Within r2SCAN ΔSCF on r2SCAN+rVV10 geometries, a B atom (in BI; bonded to I, and to 3 Cu of the surface) of reacted BI3 (split into BI (on Cu) and 2 × I (on Cu)) on bare Cu(111) surface (areal coverage of 1.14 per square nanometer) (remark: its lab check passed, but had no case like this; other products may be lower) is found to have a core-level B 1s binding energy (from the Fermi level, calibrated to one measured line) of 188.97 eV.